Computed values

We ran rev-vdW-DF2 on a single Ir adatom on Ir(211) with O preadsorbed at 3.7 × 10¹⁴ atoms/cm² (periodic surface cell of 1.09 square nanometres) and found that its net Bader charge on the adsorbate is 0.27 e, its work function change on adsorption is -0.22 eV and its highest harmonic wavenumber of the adsorbate is 172 cm-1.
When a substitutional copper dopant in α-Ge (at the measured lattice, charge -1, spin 1, about C3v symmetry, nucleus: Ge with 4 Ge at 2.45 to 2.46 Å, 8.0 Å from the atom with the most spin, mean of 6 alike) is calculated with r2SCAN on HSE06 geometries (remark: the ground state is unsure; probably depends on the cell's size; sensitive to the k-mesh), the net spin on the atom (in its Voronoi cell) is 0.016 electrons.
When the band of the umbrella of GeH3 bonded to Ge (one mode per cell) at the reacting site after the step Ge2H6(g) → Ge2H5* + H* (at two bonded surface atoms (bare Si and bare Si)) on otherwise H-covered Si(110) (1.3 nm² cell) is calculated with r2SCAN+rVV10 (remark: the product may have lower forms), the harmonic wavenumber is 783 cm-1 and the harmonic wavenumber with D in place of H is 562 cm-1.
When Pd on Bi's site in rhombohedral Bi2Te3 (space group R-3m) (with the pure elements as reservoirs) is calculated with rev-vdW-DF2 with HSE06 band edges (remark: not checked against measurements), the formation energy with Fermi level in mid gap is 0.96 eV and the most stable charge with Fermi level in mid gap is 0.00 e.
When gaseous BHCl2 (name: dichloroborane) is calculated with binary-encounter-Bethe (BEB) theory on G0W0 levels//ωB97X-D3(BJ) (remark: not checked against measurements), the electron-impact ionization rate coefficient (Maxwellian electrons, kT = 2 eV) is 1.1e-16 m³/s, the electron-impact ionization rate coefficient (Maxwellian electrons, kT = 3 eV) is 1.3e-15 m³/s, the electron-impact ionization rate coefficient (Maxwellian electrons, kT = 5 eV) is 1e-14 m³/s and the electron-impact ionization rate coefficient (Maxwellian electrons, kT = 10 eV) is 5.8e-14 m³/s.
We ran HSE06-D3(BJ)//r2SCAN+rVV10 on the etch step (*C)SiF3 + HF(g) → *CH + SiF4(g) (HF breaking the last Si-C back bond; once the site has reacted with 2 HF) on (0001)-oriented 4H-SiC in which every outermost silicon atom carries one hydrogen atom (lateral cell size: 0.98 nm²) (remark: r2SCAN+rVV10 missed its lab check on barriers; a higher saddle may lie on the way; may include the relief of strain in an etched pit; on the hexagonally stacked one of this polytype's two terraces; other bonds change too; the saddle covers only a later part of the step; the saddle covers only part of the step) and found that its reverse barrier (from the adsorbed products) is 4.85 eV.
When the reaction CHCHCHC* → CCHCHC* + H* on Al-terminated Ni2Al3(10-11) is calculated with harmonic transition-state theory on RPBE//rev-vdW-DF2, the log10 of the forward rate constant in s⁻¹ (200 °C) is -3.7, the log10 of the forward rate constant in s⁻¹ (300 °C) is -0.7, the log10 of the forward rate constant in s⁻¹ (400 °C) is 1.4 and the log10 of the backward rate constant in s⁻¹ (300 °C, per site at unit coverages) is 2.1.
We ran PBEsol on HSE06 geometries on a complex of a silicon-for-boron substitution and a magnesium-for-boron substitution in h-BN (space group P63/mmc, No. 194) (at the measured lattice, charge +1, spin 1/2, about C1 symmetry, nucleus: Si with 4 N at 1.63 to 1.99 Å, part of the defect, 4.05 Å from the atom with the most spin) (remark: the isotropic part lacks core polarization) and found that its isotropic ²⁹Si hyperfine coupling a is -12.4 MHz and its axial ²⁹Si hyperfine coupling b (A∥ = a + 2b) is -3.14 MHz.